Simulation summary

HSE06 hybrid DFT predicts that a Sb dopant on a Mo site (8-fold site) in a sheet of MoSTe (1-in-12 replacement) (remark: doubtful) has a VBM depth below vacuum of 5.4 eV.

r2SCAN meta-GGA predicts that a (010)-oriented surface of germanium(IV) sulfide (space group Fdd2) (15.0 Å thick film) has a VBM depth below vacuum of 6.5 eV.